HSE06 predicts that Sc3Rh2Ag (space group P4/mmm) has a density of states within about 0.4 eV of the Fermi level of 0.443 states/eV per atom. LDA predicts that Ti₃MoSi₄ (space group Pmmm, #47) has a density of states within about 0.4 eV of the Fermi level of 0.648 states/eV per atom. r2SCAN gives an In atom occupying a Ge lattice site (In_Ge) in Sr₂Ir₂GaGe (space group P4mm, #99) (1 in 4) a density of states within about 0.4 eV of the Fermi level of 0.426 states/eV per atom. r2SCAN gives a neutral Ta vacancy defect (v_Ta) (next to 8 W) in ordered TaW₀.₇₅Mo₀.₂₅ (space group Pmmm, #47) (32-atom cell) (remark: doubtful: the average over energy may be far from the value at the Fermi level itself, and can even change the other way) a density of states within about 0.4 eV of the Fermi level of 0.779 states/eV per atom. EV93 gives a Zn atom occupying a Pd lattice site (Zn_Pd) (11-fold site) in Pd₂P (space group P31m, #157) (1 in 18) a density of states within about 0.4 eV of the Fermi level of 0.512 states/eV per atom. PBEsol predicts that MgCdSn₈Te₁₀ (space group P4/m, #83) (remark: doubtful) has a density of states within about 0.4 eV of the Fermi level of 0.150 states/eV per atom. r2SCAN+D3(BJ)-ATM+SOC gives a neutral Ta vacancy (site 2 of 2) in ZrTa3C4 (space group I4/mmm) (32-atom cell) a density of states within about 0.4 eV of the Fermi level of 0.230 states/eV per atom. HSE06 gives ZnGa4Al5 (space group P-1) a density of states within about 0.4 eV of the Fermi level of 0.318 states/eV per atom. HSE06 gives a Br atom occupying an O lattice site (Br_O) (3-fold site) in SrCuO₂ (space group Cmcm, #63) (1 in 16) a density of states within about 0.4 eV of the Fermi level of 0.122 states/eV per atom. vdW-DF-cx predicts that TaWS₄ (space group P-6m2, #187) has a density of states within about 0.4 eV of the Fermi level of 0.345 states/eV per atom. PBEsol predicts that ordered ScSe₀.₅S₀.₅ (space group P6₃/mmc, #194) has a density of states within about 0.4 eV of the Fermi level of 0.375 states/eV per atom. r2SCAN predicts that Hf5NbB4 (space group P4/m) has a density of states within about 0.4 eV of the Fermi level of 0.705 states/eV per atom and an energy of mixing from Nb3B2 and Hf3B2 in the P4/mbm structure of -11.05 meV/atom. SG4 gives a neutral Ni vacancy defect (v_Ni) (11-fold site) in HfNi₆Si₄ (space group P-6m2, #187) (33-atom cell) (remark: doubtful: the average over energy may be far from the value at the Fermi level itself, and can even change the other way) a density of states within about 0.4 eV of the Fermi level of 0.494 states/eV per atom. rVV10 predicts that a neutral Ge vacancy in LaGeI (space group P-3m1) (24-atom cell) (remark: doubtful) has a density of states within about 0.4 eV of the Fermi level of 0.388 states/eV per atom. r2SCAN predicts that Sn3Si5C6Ge2 (space group P1) has a density of states within about 0.4 eV of the Fermi level of 0.138 states/eV per atom. vdW-DF-cx predicts that a neutral Ta vacancy defect (v_Ta) (site 1 of 2) in Zr₃Ta₂AlC₂ (space group P3m1, #156) (32-atom cell) has a density of states within about 0.4 eV of the Fermi level of 0.603 states/eV per atom. PBEsol gives TiMnCu₄Ga₂ (space group P4/mmm, #123) a density of states within about 0.4 eV of the Fermi level of 0.386 states/eV per atom, a spin polarisation near the Fermi level of 6.30 % and a largest spin moment on one atom of 3.505 μB. HISS predicts that neutral interstitial Al (Alᵢ) in CaPd₄Al₆ (space group P-6m2, #187) (33-atom cell) has a density of states within about 0.4 eV of the Fermi level of 0.253 states/eV per atom. PBEsol gives RuSb (space group Pnma, #62) a density of states within about 0.4 eV of the Fermi level of 0.871 states/eV per atom. MS1 predicts that a neutral N vacancy defect (v_N) (next to 6 Zr) in Zr₄Ti₃N₇ (space group P-1, #2) (28-atom cell) has a density of states within about 0.4 eV of the Fermi level of 0.385 states/eV per atom. HSE03 predicts that Fe substituting for Ga in D019 Mn3Ga (space group P63/mmc) (1 in 6) (remark: not the ground state) has a density of states within about 0.4 eV of the Fermi level of 0.426 states/eV per atom, a spin polarisation near the Fermi level of -35.43 %, a net spin moment of the cell of 74.6 μB and a largest spin moment on one atom of 4.107 μB. HSE06 gives a neutral Sr antisite on the Ca site (Sr_Ca) (next to 4 Ba, 6 Ca and 2 Sr) in Ba₃Sr₃Ca₈ (space group P-1, #2) (28-atom cell) a density of states within about 0.4 eV of the Fermi level of 1.032 states/eV per atom. PBEsol gives an In atom occupying an Al lattice site (In_Al) in CaAuAl (space group P4/nmm, #129) (1 in 8) a density of states within about 0.4 eV of the Fermi level of 0.462 states/eV per atom. HISS predicts that Ti₃Mo₂Si₃C₈ (space group P3m1, #156) has a density of states within about 0.4 eV of the Fermi level of 0.223 states/eV per atom.